First-principles data

crystal; symmetry; system; method; remark; result
Mo(NMe2)4 adsorbed on α-cristobalite SiO2(101) with 4.9 single silanols per nm²; -; molecular adsorbate, areal density 0.61 nm⁻²; RPBE-D3//r2SCAN+rVV10; the same calculation in r2SCAN+rVV10 missed its lab check; adsorption energy E_ads (negative = exothermic) -0.88 eV
Si substituting for Al at the Σ9 (221)[1-10] symmetric tilt grain boundary in CsCl-type NiAl; -; one solute atom per 0.74 nm²; PBEsol; "not checked against measurements; the cut leaves faces that lie above the crystal's plain ones"; ΔW_sep per solute atom (Rice-Wang), solute at the most stable site of either fracture surface, negative for embrittlement -0.17 eV
perovskite polymorph of SrHfO3; -; pseudomorphic (110) layer, equibiaxial strain 0%, crystal symmetry P-1; r2SCAN+rVV10; not checked against measurements; "O character of the VBM 0.93; CBM Hf fraction 0.83; CBM Sr fraction 0.11; CBM O fraction 0.06"
SiBr3N(CH3)2 on Si-terminated hexagonal MoSi2(10-11); -; -; detailed balance with unit sticking on r2SCAN+rVV10//rev-vdW-DF2; the same calculation in rev-vdW-DF2 missed its lab check on binding energies; "log10 k_des (s⁻¹) at 200 °C 10.8; log10 k_des (s⁻¹) at 300 °C 12.0; log10 k_des (s⁻¹) at 400 °C 12.8"
B substituting for Si at the coincidence interface of tetragonal WSi2(110) with Si-terminated 3C-SiC(111); -; areal solute density 1/0.71 nm⁻², commensurate 4:9 surface cells, θ = 0.2°, ε(SiC) = -1.7%, -2.5%; r²SCAN; "not checked against measurements; an idealized interface, with no sites tried inside the SiC"; min E_seg vs. substitutional solute in bulk WSi2 (E_seg < 0: segregation favored) 0.02 eV
unsupported 6-cation-layer (101) slab cleaved from ferroelectric o-Hf0.5Zr0.5O2 (Pca21); -; polar axis along c, alternating Hf and Zr planes, 1 OH⁻ adsorbed on the positive surface and 1 H⁺ on the negative surface per 37 Å² cell; r2SCAN+rVV10; "not checked against measurements; sensitive to the arrangement of H; the k-mesh can miss a band edge"; "bulk-referenced electron affinity (positive polarization face) 1.79 eV; electron affinity χ of the negatively poled surface, referenced to the bulk conduction band minimum 1.75 eV"
oxygen vacancy near the a-HfO2/a-SiO2 interface; -; a-HfO2 side of interface 1, d = 0.3 Å; TASK; "one site in one model; a metastable level in HSE06; a lower structure may be missing; the same calculation in HSE06 missed its lab check"; (+2/+1) charge transition level above the VBM of amorphous HfO2 3.81 eV
reaction MoH2(EtCp)2* + O* → MoH2(cyclo[C(CHCH3)CHCHCHCH])(EtCp)* + OH* on Mo(110); -; -; harmonic transition-state theory on RPBE//rev-vdW-DF2; -; "log10 of the forward rate constant in s⁻¹ at 200 °C, per site at unit coverages -4.4; log10 of the forward rate constant in s⁻¹ at 300 °C, per site at unit coverages -1.5; log10 of the forward rate constant in s⁻¹ at 400 °C, per site at unit coverages 0.6; log10 of the reverse rate constant in s⁻¹ at 300 °C, per site at unit coverages 6.2"
SiI3CH3* → CH3* + SiI3* on Si-terminated PtSi(011) (b < a < c); -; -; harmonic transition-state theory on RPBE//rev-vdW-DF2; "only an estimate, as no saddle converged; further bonds break past the saddle"; log10 of the reaction probability per gas-surface collision at 300 °C -18.4
H2O adsorbed on fluorinated α-Al2O3(1-102) with 8.2 terminal F and 8.2 bridging F per nm²; -; molecular adsorbate, areal density 0.82 nm⁻²; rev-vdW-DF2//r2SCAN+rVV10; "not checked against measurements; the surface is metastable, as it has a lower form; a bond of the surface opens"; adsorption energy E_ads (negative = exothermic) -1.75 eV
clean (10-10) surface of GaN; -; "reaction N2H4(g) → NH2* + NH2* (dissociative adsorption; NH2 goes to the Ga atom and NH2 to the N atom) at two top atoms that surface each other across a trough (bare Ga and bare N), 1.32 nm² surface cell"; transition-state theory on ωB97M-V//r2SCAN+rVV10; r2SCAN+rVV10 missed its lab check on barriers; "log10 of the reaction rate per free site in s⁻¹ from the gas at 1 Torr and 700 °C -2.3; log10 of the reaction rate per free site in s⁻¹ from the gas at 1 Torr and 900 °C -1.4; log10 of the reaction rate per free site in s⁻¹ from the gas at 1 Torr and 1100 °C -0.7; log10 of the rate coefficient in s⁻¹ for crossing the barrier out of the adsorbed state at 700 °C -0.5; log10 of the rate coefficient in s⁻¹ for crossing the barrier out of the adsorbed state at 900 °C 2.1; log10 of the rate coefficient in s⁻¹ for crossing the barrier out of the adsorbed state at 1100 °C 4.0"
low-density amorphous InGaZnO4 (5.24 g/cm³); -; "O atom (bonded to 2 In and 2 Zn; 3.39 Å from the defect) at an O vacancy holding one H (charge -1; as H on metal; the missing O was bonded to 1 In, 2 Ga and 1 Zn; nearest metals Zn at 1.6 Å, In at 2.0 Å, Ga at 2.3 Å, In at 3.2 Å and Ga at 3.4 Å)"; r²SCAN; "such values missed their lab check; a learned potential made the glass; it may ionize in a larger cell; metals trap two of the electrons, and in HSE06 such forms are almost never as stable as charge +1"; "NQCC C_Q for ¹⁷O 3.84 MHz; quadrupolar asymmetry 0.62"
WC; P-6m2, #187; freestanding 0.73 nm (11-20) film, thickness of 5 atomic planes; r²SCAN; "magnetic here, unlike the bulk, perhaps spuriously; functionals differ widely on its moments"; DOS at E_F 0.253 states/(eV atom)
substitutional F at the O site in a-InGaZnO with In:Ga:Zn = 1:3:2; -; on O site, pre-defect bond distances 1.89 Å to Ga and 1.99/1.99/2.00 Å to Zn, E_C − E_F = 0, w.r.t. ½F2 and ½O2; DD-PBE0; "a learned potential made the glass; not checked against measurements; one site in one model; the ion has left its site, so it's more like an interstitial near a neutral vacancy; includes a lasting rearrangement of the glass"; E^f (q = -1) 0.32 eV
isolated neutral S–Ag diatomic system; -; lowest state found, φ defined by V(r) = (Z_1Z_2e²/4πε_0r)φ(r); scalar-relativistic r2SCAN; not checked against measurements; "screening function of the repulsive pair potential at 0.6 Å 0.0440; screening function of the repulsive pair potential at 0.7 Å 0.0312; screening function of the repulsive pair potential at 0.8 Å 0.0214; screening function of the repulsive pair potential at 0.9 Å 0.0144; screening function of the repulsive pair potential at 1 Å 0.00978; screening function of the repulsive pair potential at 1.1 Å 0.00671"
aqueous equilibrium [PbCl3]⁻ + Cl⁻ + H2O ⇌ [PbCl4(H2O)]²⁻; -; -; PBE0-D3(BJ)/SMD//B3LYP-D4 with no outer waters; "the same calculation in ωB97M-V/SMD missed its lab check; the method's mean absolute error on like measurements is 8.8 log units"; log K for binding at 25 °C -5.0